* bare Ru(0001), C atom (in C8H24N4Ta; bonded to 3 H and N; one of 8 alike) of the adsorbed product of the step Ta(NMe2)5 → Ta(NMe2)4* + NMe2*, coverage 0.99 per nm²: PBEsol ΔSCF on r2SCAN+rVV10 geometries (remark: not checked against measurements; the product may have lower forms) C 1s binding energy shift relative to C bonded to 3 H and N in gas-phase Ta(NMe2)5, with the work function of the adsorbate-free surface added 0.12 eV